DFT results

AgAuS₄SiZn [I-4], +2% (001) biaxial strain, out-of-plane dimension fixed
functional: PBEsol
remark: doubtful
reciprocal of the direction-averaged inverse hole effective mass: 0.320 m_e

C₆H₁₈N₈O₆Te₂ [P-1]
functional: rVV10
remark: doubtful
reciprocal of the direction-averaged inverse hole effective mass: 7.638 m_e